compound  space group  case  functional  remark  net spin moment [μB/atom]  lab value
FePd3  I4/mmm  -  r²SCAN+SOC  -  1.04  FePd3 (Cu3Au type (L1_2), Pm-3m): saturation moment per atom 0.975 μB
CoFCl  P21/m  sheet, 2 layers  sX-LDA  -  1.00  -
Co2 Fe1 Ni5  Cmmm, no. 65  -  optB88-vdW  -  1.11  -
TmAgSe2  P212121  (001) surface, 6.8 Å film  PBEsol+SOC  -  0.41  -
Mn2FeAl3  P4/mmm  (110) surface, 8.0 Å film  vdW-DF  -  0.99  -
Cl6 Cs2 Na1 Ti1  -  (110)-oriented film, about 11 Å thick, with fluorine in place of the outermost chlorine  HSE  -  0.10  -
Co1 Ru4  -  (0001)-oriented film, parent-cubic {111} orientation, thickness of about 11 Å, with replacement of the outermost ruthenium by copper  LDA  doubtful  0.17  -
Mn2 Ni1 Pt6  Fmmm, no. 69  (001)-oriented surface, 11.6-Å-thick slab  GGA-PBEsol  not the ground state  0.92  -
Ni1 O4 Te1  Imma, no. 74  -  HISS  not the ground state  0.33  -
Co1 Ni1 Pt2  Pmm2, no. 25  -  rev-vdW-DF2  -  0.81  -
Al1 Co1 Rh2  -  (11-20)-oriented film, about 8 Å thick, with platinum in place of the outermost aluminum  GGA-PBEsol  -  0.44  -
Ca2MnBr6  C2/m  -  LDA  -  0.56  -
Fe1 La1 Si2  Cmcm, no. 63  (100)-oriented surface, 8.2-Å-thick slab  r²SCAN  -  0.60  -
Cr2 Mn1 O8 Ta1  Cmmm, no. 65  -  r²SCAN  not the ground state  0.67  -
Co3 Ir2 Rh1  P3m1, no. 156  (11-20)-oriented surface, 7.9-Å-thick slab  r²SCAN  -  1.10  -
Cr5 Ni1 S8  P-1, no. 2  (100)-oriented surface, 10.1-Å-thick slab  GGA-PBEsol  not the ground state  0.45  -
Ca1 Cr1 Mo1 O6  Cm, no. 8  -  r²SCAN  -  0.22  -
Cr1 F8 Mn2 Sr1  Cmmm, no. 65  (100)-oriented surface, 7.0-Å-thick slab  HSE  not the ground state  1.17  -
Fe5 Pd1  P2/m, no. 10  -  GGA-PBEsol  -  2.23  -
F12 Hg2 Mn1 Tc1  C2/m, no. 12  -  HSE06+D3(BJ)  doubtful  0.25  -
Cr3 Pd2  -  (110)-oriented film, about 8 Å thick, with iron in place of the outermost chromium  GGA-PBEsol  doubtful  0.17  -
Cr1 Mn1 Nb2  Fm-3m, no. 225  (110)-oriented surface, 10.8-Å-thick slab  LDA  -  0.27  -
Co2 Fe1  C2/m, no. 12  (001)-oriented surface, 4.0-Å-thick slab  HSE  -  2.31  -
Fe5 Ge1 Ni6  -  (001)-oriented film, ca. 10 Å thick, in the ordered crystal's own setting, outermost Fe sites occupied by Co  GGA-PBEsol  -  1.18  -
RuNi  P3m1  (11-20) surface, 3.9 Å film  HSE  -  1.06  -
TiAu2Cu  P4/mmm  -  r²SCAN  -  0.21  -
orthorhombic CuGeO3  -  isolated sheet, 1 ML  rVV10  not the ground state  0.20  -
Co2 Fe3 Ni1  P4mm, no. 99  (110)-oriented surface, 5.2-Å-thick slab  GGA-PBEsol  -  2.09  -
Cl3 Ti1  C2/c, no. 15  isolated sheet, 2 ML  rVV10  -  0.25  -
CrCu8  I4/mmm  (100) surface, 7.6 Å film  HISS  -  0.49  -
O5 S2 Sm2 Ti2  I4/mmm, no. 139  -  GGA-PBEsol  -  0.91  -
BaCoF6  R-3m  (11-20) surface, 3.6 Å film  r²SCAN  -  0.62  -